Calculated properties

r2SCAN on r2SCAN+rVV10 geometries predicts that a freestanding Hf0.5Zr0.5O2 membrane with (001) faces and 6 cation layers, derived from the monoclinic P21/c polymorph (alternate Hf and Zr planes, 2×1 cell, no passivation, 1 Zn for Hf and 1 V_O per 53 Å² of cell area, dopants just beneath the outermost cation layer of the face with the lower vacuum level before doping) (remark: not checked against measurements) has a solution energy (taking up wurtzite ZnO and giving off monoclinic HfO2) of 0.964 eV per Zn and a change on doping in the vacuum-level step (face with the higher vacuum level before doping minus face with the lower vacuum level before doping) of -0.51 eV.
PBEsol on r2SCAN+rVV10 geometries predicts that a free-standing (101)-oriented anatase TiO2 film (I41/amd, 6 cation layers thick) (2×1 cell, bare faces, 1 zinc in place of titanium and 1 oxygen vacancy per 39 Å² cell, dopants in the first cation layer from the surface) (remark: not checked against measurements) has a solution energy (taking up wurtzite ZnO and giving off rutile TiO2) of 0.759 eV per Zn and a change on doping in the vacuum-level step (face near the dopants minus far face) of -0.15 eV.
r2SCAN+rVV10 gives a freestanding ZrO2 membrane with (001) faces and 6 cation layers, derived from the monoclinic P21/c polymorph (2×1 cell, bare faces, 1 zinc in place of zirconium and 1 oxygen vacancy per 54 Å² cell, dopants in the first cation layer from the surface) (remark: not checked against measurements) a solution energy (taking up wurtzite ZnO and giving off monoclinic ZrO2) of -0.131 eV per Zn and a change on doping in the vacuum-level step (face near the dopants minus far face) of -0.57 eV.